Calculated properties

ZnMgO$_{2}$ in Pmc2$_{1}$ / r2SCAN / shear modulus of elasticity: 46 GPa / tensile modulus: 124 GPa
TiV2MoO10 in P21 / HSE06 / calculated smallest direct band-gap energy E$_{g}$,dir: 3.40 eV
MoGa2 in P6222 / HSE06 / magnetic moment per atom: 0.1 μ_B/atom
Zr$_{30}$BeIn$_{4}$CBi$_{18}$(10$\bar{1}$2) surface in P31m / r2SCAN / surface energy: 1.2 J/m2